DFT results

According to RPBE//rev-vdW-DF2, the reaction AlH3(N(CH3)3)* → AlH3* + N(CH3)3* on Mo(110) precovered with 10.7 F per nm² (periodic surface cell of 1.12 square nanometres) (remark: the layer has a lower arrangement that the search missed; the barrier may be too high, as the path starts above the reactants' lowest state; the layer rearranges into a higher form than its reference, and a lower one may exist; only an estimate, as no saddle converged) has a transition-state energy relative to the gas-phase reactant of -0.41 eV.
At the RPBE//rev-vdW-DF2 level, splitting of chemisorbed SiCl3F into adsorbed SiCl3 and a fluorine adatom on Si-terminated C54-type TiSi2(111) (remark: DFT didn't follow the whole path) shows a transition-state energy relative to the gas-phase reactant of 1.20 eV.
At the RPBE//rev-vdW-DF2 level, the reaction Ru(C6H6)(chd)* → Ru(cyclo[CCHCHCHCHCH])(chd)* + H* on Ru(0001) precovered with 7.5 H per nm² (1.59 nm² cell, chd: 1,3-cyclohexadiene) (remark: any barrier to entering the layer is left out) shows a transition-state energy relative to the gas-phase reactant of 0.98 eV.
At the RPBE//rev-vdW-DF2 level, cyclo[CH(CH3)CH2CH2CH2CH2]* + * → cyclo[C(CH3)CH2CH2CH2CH2]* + H* over Pt(111) shows a transition-state energy relative to the gas-phase reactant of 1.52 eV.
According to RPBE//rev-vdW-DF2, acetylacetone dissociation (Hacac* → acac* + H*) on Ir(111) (Hacac: acetylacetone (enol), acac: acetylacetonate) has a transition-state energy relative to the gas-phase reactant of 0.83 eV.
At the optB88-vdW//rev-vdW-DF2 level, the reaction Cu(dmap)2* → Cu(CH3N(CH3)CH2C(CH3)O)(dmap)* + H* on Al-terminated θ-CuAl2(001) precovered with 15.9 Al per nm² (1.83 nm² cell, dmap: 1-dimethylamino-2-propoxide) (remark: the same calculation in rev-vdW-DF2 missed its lab check on clean surfaces' barriers) shows a transition-state energy relative to the gas-phase reactant of -3.10 eV and a ΔE_a,app (covered − clean), with gas-phase reference states of 0.48 eV.
At the rev-vdW-DF2 level, *HCN → *CH + *N on CN*-precovered Rh(111), 2.0 CN* nm⁻² (periodic surface cell of 1.01 square nanometres) (remark: this method missed its lab check on clean surfaces' barriers; any barrier to entering the layer is left out) shows a transition-state energy relative to the gas-phase reactant of -0.62 eV.
According to r2SCAN+rVV10//rev-vdW-DF2, the reaction SiH3OC(CH3)(CHC(CH3)(O))* → SiH2OC(CH3)(CHC(CH3)(O))* + H* on Sc/Si-terminated ScSi(010) (axes c < a < b) (remark: the same calculation in rev-vdW-DF2 missed its lab check; it probably has a faster way to split) has a transition-state energy relative to the gas-phase reactant of -3.10 eV.
At the RPBE//rev-vdW-DF2 level, SiI4(a) → SiI3(a) + I(a) on NiSi(111)-Ni/Si (remark: the saddle is mainly another motion than the bond's breaking) shows a transition-state energy relative to the gas-phase reactant of 0.37 eV.
According to RPBE//rev-vdW-DF2, the reaction TaCp(CO)4* → Ta(CO)4* + (Cp)* on Si-terminated TaSi2(10-12) (remark: the surface itself rearranges; DFT didn't follow the whole path) has a transition-state energy relative to the gas-phase reactant of 2.14 eV.
According to optB88-vdW//rev-vdW-DF2, the reaction Si2H6* → 2 SiH3* on Si-terminated tetragonal MoSi2(112) precovered with 12.1 O per nm² (periodic surface cell of 1.24 square nanometres) (remark: the same calculation in rev-vdW-DF2 missed its lab check on clean surfaces' barriers; the layer has a lower arrangement that the search missed; the surface itself rearranges; the layer rearranges into a lower form than its reference; may include a further rebuilding of the surface; only an estimate, as no saddle converged) has a transition-state energy relative to the gas-phase reactant of 1.48 eV.
According to RPBE//rev-vdW-DF2, the reaction cyclo[CH(SiI3)CHCHCHCH]* → cyclo[CH(SiI2)CHCHCHCH]* + I* on Si-terminated CoSi2(111) has a transition-state energy relative to the gas-phase reactant of 1.18 eV.